Computed values

hydroxylated (001) face of monoclinic-phase ZrO2 bearing 7.5 bridging OH groups per square nanometer, surface Zr atom (bonded to 6 O, and to Cl of the adsorbate; 1.1 Å below the adsorbate-free surface's top heavy atom) beside reacted SiMe3Cl (split into C3H9Si (on O) and Cl (on Zr)), coverage 0.93 per nm² / r2SCAN ΔSCF on r2SCAN+rVV10 geometries (remark: its lab check passed, but had no case like this; other products may be lower; less sure for a transition metal in a compound) / XPS chemical shift of Zr 3d5/2 from the substrate component: -0.11 eV / Zr 3d5/2 initial-state shift vs. the substrate line: -0.24 eV / Zr 3d5/2 core-level shift from the substrate line (final-state part only): 0.13 eV
α-cristobalite SiO2(101) with 4.9 single silanols per nm², Zr atom (in C9H24N3O3Zr; bonded to 3 N, and to 2 O of the surface) of the adsorbed product of the step O-Zr(NEtMe)3* + O3 → O-Zr(NEtMe)2(NMeCHMe-OOOH)* (earlier: Zr(NEtMe)4 binds at O-H and loses NEtMe as HNEtMe), coverage 0.61 per nm² / HSE06 ΔSCF on r2SCAN+rVV10 geometries (remark: not checked against measurements; the product may have lower forms; less sure for a transition metal in a compound) / core-level Zr 3d5/2 binding-energy shift (relative to Zr bonded to 4 N in gaseous Zr(NEtMe)4): 0.86 eV